DFT results

Compound & Symmetry & Case & Functional & Remark & Result & lab value \\
\hline
Ag3Al2V3O12 & Ia-3d, #230 & - & r²SCAN & - & ΔE_f -2.19 eV per atom & - \\
Gd4Si3O12 & R3, #146 & - & HSE & the magnetic order is undecided & highest magnetic moment on any atom 6.89 μ_B; magnetic polarization J 0.33 T; energy of the lowest non-ferromagnetic order relative to the ferromagnetic state 0.0 meV per magnetic atom & - \\
ThSi2 & I41/amd & - & r²SCAN & - & ΔE_f -0.61 eV per atom & formation enthalpy -42 kcal/mol (Cc (tetragonal, α), 298 K) \\
CuCr2Cl6 & Cm, #8 & - & r²SCAN & - & volume 21.6 Å³ per atom & - \\
Zn3Se2S & P3m1, #156 & - & DD-r²SCANH with spin-orbit coupling & - & DD-r²SCANH E_g(min. direct) − E_g(fundamental) 0.00 eV & - \\
NaLiHfGeO5 & P21, #4 & - & r²SCAN+rVV10 & - & ΔE_f -2.60 eV per atom & - \\
(02-21) Sc2CuAl3 surface & R-3m, #166 & - & r²SCAN & - & surface energy 1.52 J/m^2 & - \\
CsDyS2 & P63/mmc, #194 & - & HSE & 4f levels left out & calculated bandgap 3.07 eV & - \\
K4ZnO3 & P-1, #2 & - & HSE & - & calculated bandgap 3.24 eV & - \\
Mg2(O2)Cl2 & P-3m1, #164 & - & HSE & - & calculated E_g^dir 5.39 eV & - \\
Cs2WO4 & Fmm2 & - & HSE & - & calculated bandgap 5.99 eV & - \\
ordered Mg0.25Cd0.75Te & I-42m, #121 & - & HSEsol & - & total magnetic moment per atom 0.00 μB per atom & - \\
(001) ordered CsRbBa0.5Sr0.5ThO4 surface & P2, #3 & - & G0W0 from r²SCAN, with the vacuum from r²SCAN & about 1.6 eV more on a face of like energy & G0W0 electron affinity -2.20 eV; ionisation energy of the most stable surface (G₀W₀) 2.88 eV & - \\
Mg6Rh & Cmcm & (111) surface & r²SCAN & - & surface energy 0.91 J/m^2 & - \\
tetragonal inverse spinel Zn2GeO4 & - & - & r²SCAN & - & ΔE_f -1.75 eV per atom & - \\
LaIr5 & P6/mmm, #191 & - & r²SCAN & - & total magnetic moment per atom 0.00 μB per atom & - \\
SrNdGaO4 & Cmcm, #63 & - & rev-vdW-DF2 & - & ΔE_f -2.84 eV per atom & - \\
(10-10) Nd3BeAlS7 surface & P63, #173 & - & r²SCAN & - & surface energy 0.69 J/m^2 & - \\
Hf2Sb2N & P-3m1, #164 & - & revTPSS & - & ΔE_f -0.93 eV per atom & - \\
Fe5Co4 & I4/mmm, #139 & - & r²SCAN & - & calculated density 8.29 g/cm^3; decomposition energy (negative if stable) 6 meV atom⁻¹; E_coh 4.89 eV per atom; electronic DOS g(E_F) 0.33 per eV per atom & - \\
CsTi12B6O6N6 & P-62m, #189 & - & r²SCAN+rVV10 & - & calculated density 4.49 g/cm^3; E_coh 6.73 eV per atom; electronic DOS g(E_F) 0.217 per eV per atom & - \\
(001) K2SeS4 surface & C2, #5 & - & HSE06, as a correction to r²SCAN+rVV10 & - & E_vac − E_VBM (HSE06) 5.61 eV; HSE06 electron affinity 3.05 eV & - \\
ZrInB & P-3m1 & - & r²SCAN+rVV10 & - & ΔE_f -0.63 eV per atom & - \\
Co7Zn2 & C2/m & - & r²SCAN & - & bulk modulus K 184 GPa & - \\